We ran r2SCAN+rVV10 on Cs2Te2 (Pbam) and found that its volumetric mass density is 4.94 g/cm³, its ΔE vs. competing phases is -43 meV per atom and its crystal binding energy relative to isolated atoms is 2.74 eV/atom. We ran r2SCAN+rVV10 on KSr2Cr4P4 (C2/m) and found that its volumetric mass density is 3.73 g/cm³, its ΔE vs. competing phases is 36 meV per atom, its crystal binding energy relative to isolated atoms is 3.80 eV/atom and its DOS at E_F is 0.41 per eV per atom.